- K6Si2O7 in P2_1/c, No. 14, +4.5% biaxial strain in the (100) plane, other dimensions held: DFT (r2SCAN) ⟨dNN⟩ 2.082 angstrom, shortest center-to-vertex distance in the O coordination polyhedron 1.639 angstrom, largest O–ligand distance in the first coordination shell 1.702 angstrom
- rock-salt YbS: DFT-PBE (remark: doubtful) ⟨dNN⟩ 2.826 angstrom, a 5.651 angstrom, ⟨d⟩ from the S site to its 6 NNs 2.826 angstrom [experiment: a = 5.68 Å]
- AlGa3Sb4 in Cm, No. 8, +2.4% biaxial strain in the (001) plane, other dimensions held: DFT-PBEsol ⟨dNN⟩ 2.683 angstrom, shortest center-to-vertex distance in the Sb coordination polyhedron 2.675 angstrom, largest Sb–ligand distance in the first coordination shell 2.719 angstrom
- WSSe in P-3m1, +1.5% shear strain between [1-100] and [11-20]: PBE+D3(BJ) ⟨dNN⟩ 2.447 angstrom, shortest center-to-vertex distance in the W coordination polyhedron 2.407 angstrom, largest W–ligand distance in the first coordination shell 2.537 angstrom
- Bi3AsSe3 in R3m, on the lattice of Tl3AsSe3: DFT (r2SCAN) ⟨dNN⟩ 2.516 angstrom, ⟨d⟩ from the Bi site to its 14 NNs 3.773 angstrom
- CdCaF4 in R-3m, No. 166, on the lattice of PbCdF4: DFT-PBE ⟨dNN⟩ 2.458 angstrom, ⟨d⟩ from the Ca site to its 8 NNs 2.492 angstrom
- SbVSe4 in P-6m2, No. 187, +2% biaxial strain in the (0001) plane, other dimensions held: PBE+D3(BJ) ⟨dNN⟩ 2.672 angstrom, shortest center-to-vertex distance in the Se coordination polyhedron 2.556 angstrom, largest Se–ligand distance in the first coordination shell 2.789 angstrom
- GaInPAs in P3m1, No. 156, +2.4% biaxial strain in the (0001) plane, other dimensions held: DFT-PBEsol ⟨dNN⟩ 2.503 angstrom, shortest center-to-vertex distance in the As coordination polyhedron 2.473 angstrom, largest As–ligand distance in the first coordination shell 2.598 angstrom
- CuAl3 in R-3m, +1.5% biaxial strain in the (11-20) plane, other dimensions held: DFT-PBE ⟨dNN⟩ 2.681 angstrom, shortest center-to-vertex distance in the Cu coordination polyhedron 2.630 angstrom, largest Cu–ligand distance in the first coordination shell 2.865 angstrom
- InZnLu6C2 in P4/mmm, No. 123, +1.5% shear strain between [001] and [110]: DFT-PBEsol ⟨dNN⟩ 2.542 angstrom, shortest center-to-vertex distance in the In coordination polyhedron 3.323 angstrom, largest In–ligand distance in the first coordination shell 3.357 angstrom
- In2SbAsSe3Te3, sheet, on the lattice of Ga2SbAsSe3Te3: DFT-PBEsol ⟨dNN⟩ 2.717 angstrom, geometric thickness (center to center of the outermost atoms) 6.990 angstrom, ⟨d⟩ from the In site to its 4 NNs 2.802 angstrom
- Cu3AgAs4S4 in Pm, No. 6, -3% biaxial strain in the (001) plane, other dimensions held: DFT-PBEsol ⟨dNN⟩ 2.246 angstrom, shortest center-to-vertex distance in the Cu coordination polyhedron 2.211 angstrom, largest Cu–ligand distance in the first coordination shell 2.340 angstrom
- RhRu2YSi2 in Cmmm, No. 65, +2.25% shear strain between [100] and [001]: DFT-PBEsol ⟨dNN⟩ 2.508 angstrom, shortest center-to-vertex distance in the Si coordination polyhedron 2.374 angstrom, largest Si–ligand distance in the first coordination shell 2.421 angstrom
- Ti6BSi2 in P-62m, No. 189, +4.5% shear strain between [1-100] and [0001]: DFT-PBE ⟨dNN⟩ 2.470 angstrom, shortest center-to-vertex distance in the B coordination polyhedron 2.292 angstrom, largest B–ligand distance in the first coordination shell 2.345 angstrom
- Sn4STe7 in P3m1, No. 156, on the lattice of Mo4STe7: rev-vdW-DF2 ⟨dNN⟩ 2.976 angstrom, ⟨d⟩ from the Sn site to its 6 NNs 3.003 angstrom
- TiCl3, nanosheet: DFT-PBEsol ⟨dNN⟩ 2.395 angstrom, geometric thickness (center to center of the outermost atoms) 2.796 angstrom, a 5.907 angstrom, ⟨d⟩ from the Ti site to its 6 NNs 2.395 angstrom
- willemite-II Si3N4 in I-43d, +2% uniaxial strain along [001], other dimensions held: DFT-PBE ⟨dNN⟩ 1.765 angstrom, shortest center-to-vertex distance in the N coordination polyhedron 1.765 angstrom, largest N–ligand distance in the first coordination shell 1.768 angstrom
- Pb2Hg3SiCl18, nanosheet: DFT (r2SCAN) ⟨dNN⟩ 2.475 angstrom, geometric thickness (center to center of the outermost atoms) 3.039 angstrom, a 11.41 angstrom, ⟨d⟩ from the Hg site to its 6 NNs 2.687 angstrom
- Mg8S4Se3Te in P3m1, +2.25% biaxial strain in the (0001) plane, other dimensions held: DFT-PBE ⟨dNN⟩ 2.550 angstrom, shortest center-to-vertex distance in the S coordination polyhedron 2.469 angstrom, largest S–ligand distance in the first coordination shell 2.566 angstrom
- Fe2CdO4 in I4_1/amd, No. 141, +3% shear strain between [110] and [001]: DFT (r2SCAN) ⟨dNN⟩ 2.047 angstrom, shortest center-to-vertex distance in the O coordination polyhedron 2.026 angstrom, largest O–ligand distance in the first coordination shell 2.160 angstrom
- SnNbS2Se2, nanosheet: DFT-PBEsol ⟨dNN⟩ 2.523 angstrom, geometric thickness (center to center of the outermost atoms) 3.203 angstrom, a 3.560 angstrom, b lattice parameter 6.507 angstrom, ⟨d⟩ from the Nb site to its 6 NNs 2.553 angstrom
- CrTiHfN3 in Imm2, +2% biaxial strain in the (001) plane, other dimensions held: DFT-PBEsol ⟨dNN⟩ 2.116 angstrom, shortest center-to-vertex distance in the Hf coordination polyhedron 2.175 angstrom, largest Hf–ligand distance in the first coordination shell 2.220 angstrom
- TiMoN in I41md, +2.4% uniaxial strain along [100], other dimensions held: DFT-PBEsol ⟨dNN⟩ 2.034 angstrom, shortest center-to-vertex distance in the N coordination polyhedron 2.017 angstrom, largest N–ligand distance in the first coordination shell 2.147 angstrom
- LiOsO3 in R-3c, +1.5% biaxial strain in the (0001) plane, other dimensions held: DFT-PBE ⟨dNN⟩ 1.970 angstrom, shortest center-to-vertex distance in the O coordination polyhedron 1.968 angstrom, largest O–ligand distance in the first coordination shell 1.975 angstrom
- Ru2NbTa in P4/mmm, No. 123, +1.6% biaxial strain in the (001) plane, other dimensions held: DFT-PBEsol ⟨dNN⟩ 2.722 angstrom, shortest center-to-vertex distance in the Ru coordination polyhedron 2.684 angstrom, largest Ru–ligand distance in the first coordination shell 3.138 angstrom
- VCsBr3 in P6_3/mmc, No. 194, +4.5% biaxial strain in the (10-10) plane, other dimensions held: DFT-PBEsol (remark: not the ground state) ⟨dNN⟩ 2.846 angstrom, shortest center-to-vertex distance in the Cs coordination polyhedron 3.743 angstrom, largest Cs–ligand distance in the first coordination shell 4.124 angstrom
- CuHfF6 in P-1, +3% shear strain between [100] and [010]: DFT-PBEsol ⟨dNN⟩ 1.977 angstrom, shortest center-to-vertex distance in the F coordination polyhedron 1.954 angstrom, largest F–ligand distance in the first coordination shell 2.050 angstrom
- Ge4STe3 in Pm, No. 6, +4.5% biaxial strain in the (010) plane, other dimensions held: r2SCAN+rVV10 ⟨dNN⟩ 2.658 angstrom, shortest center-to-vertex distance in the S coordination polyhedron 2.406 angstrom, largest S–ligand distance in the first coordination shell 2.544 angstrom
- hcp Ag in P6_3/mmc, No. 194, -3% biaxial strain in the (0001) plane, other dimensions held: DFT (LDA) ⟨dNN⟩ 2.749 angstrom, shortest center-to-vertex distance in the Ag coordination polyhedron 2.749 angstrom, largest Ag–ligand distance in the first coordination shell 2.807 angstrom
- Al7Co3Ti6 in Pmm2, No. 25, +3.6% shear strain between [100] and [010]: DFT-PBE ⟨dNN⟩ 2.642 angstrom, shortest center-to-vertex distance in the Co coordination polyhedron 2.539 angstrom, largest Co–ligand distance in the first coordination shell 2.806 angstrom
- CoCl2 in C2/m, on the lattice of MnCl2: rev-vdW-DF2 ⟨dNN⟩ 2.456 angstrom, ⟨d⟩ from the Co site to its 6 NNs 2.456 angstrom
- D022 Al3Ti, -2.4% uniaxial strain along [110], other dimensions held: DFT-PBE ⟨dNN⟩ 2.654 angstrom, shortest center-to-vertex distance in the Al coordination polyhedron 2.654 angstrom, largest Al–ligand distance in the first coordination shell 2.872 angstrom